Computed values

| crystal | symmetry | system | functional | remark | surface energy [J/m²] |
|---|---|---|---|---|---|
| MgLaAu4Zn2(10-10) surface | No. 166 | 5.1 Å film | r2SCAN+SOC | doubtful: it includes the strain energy of another functional's geometry | 0.94 |
| Y4SiGeS2(100) surface | No. 119 | 14.1 Å film | DFT-HSE06 | doubtful: it includes the strain energy of another functional's geometry | 0.76 |
| KScSe2(11-20) surface | No. 160 | 17.7 Å film | DFT-r2SCAN | - | 0.53 |
| NiAgCu4(10-10) surface | No. 164 | 6.7 Å film | DFT-r2SCAN | - | 1.49 |